Simulation summary

ordered Ga0.125Al0.875N (Cm, monoclinic), gallium-site tantalum (TaGa), an ordered alloy / r²SCAN (remark: the spin is unsure) / Ta site-projected magnetic moment inside the PAW augmentation sphere, defect charge -1 1.24 μB